Computed values

Within r2SCAN, Rh2 Zr1 in C2/m, no. 12 is found to have an unscreened Drude plasma energy of 4.25 eV, a minimum Drude plasma frequency over polarization directions of 3.61 eV, a position of the lowest plasmon resonance of 10.27 eV, a solar-weighted absorptance of an optically thick sample of 41 %, a daylight transmission at 10 nm thickness of 18 % and a spectral extent of optical hyperbolicity of 0.00 eV. Within r2SCAN, Fe5 Ga2 Zn1 in I4/mmm, no. 139 is found to have an unscreened Drude plasma energy of 4.75 eV, a position of the lowest plasmon resonance of 17.31 eV, a −Re(ε)/Im(ε) at a wavelength of 633 nm of 0.26, a solar-weighted absorptance of an optically thick sample of 37 %, a daylight transmission at 10 nm thickness of 25 % and a spectral extent of optical hyperbolicity of 0.00 eV.